Calculations on a neutral ruthenium antisite on the platinum site in RuPt4Cu2Al intermetallic (P4/mmm, no. 123) (32-atom host supercell) with HSE06 yield a density of states N(E) averaged over approximately EF ± 0.4 eV of 0.539 states/eV per atom.
Calculations on YPdAuAg (I-4m2) with PBEsol yield a lowest zone-center optical phonon frequency (negative if imaginary) of 99.73 cm^-1.
With PBEsol, we obtain for a neutral niobium monovacancy (site 1 of 2) in Nb4GeC2Sb (P-6m2, no. 187) (32-site supercell, all Δμ = 0 relative to the elemental phases) (remark: doubtful) a formation energy of 2.69 eV.
With r²SCAN, we obtain for NiCu5Al6 intermetallic (Cmmm, no. 65) a density of states N(E) averaged over approximately EF ± 0.4 eV of 0.202 states/eV per atom.